1. tetragonal Hf2Si3C5 (#119): MACE-MPA-0 (machine-learned potential) E_f -0.13 eV per atom
2. AgAuAl (Amm2): PET-OMat-S (machine-learned potential) E_f -0.22 eV per atom
3. monoclinic Au7Al (#10): SevenNet-0 (machine-learned potential) E_f -0.13 eV per atom
4. MnIrCoAl (P4/nmm): MS-B86bl (remark: doubtful: it includes the strain energy of another functional's geometry) E_f -0.52 eV per atom
5. cubic Ni7Nb (#225): PBEsol E_f -0.10 eV per atom
6. rhombohedral CuPt3Ge6 (#166): PET-OMat-S (machine-learned potential) E_f -0.29 eV per atom
7. cubic Ni7W (#225): SevenNet-l3i5 (machine-learned potential) E_f -0.05 eV per atom
8. monoclinic C8H4N2 (#14): rVV10 E_f 0.05 eV per atom